## H-covered GaN(000-1), neutral Y atom on Ga's site, H on three top atoms in four, 1.05 nm² cell
r2SCAN+rVV10 results
Bader charge of Y in the first subsurface layer: 2.03 e
Bader charge of Y in the sixth atomic layer: 1.99 e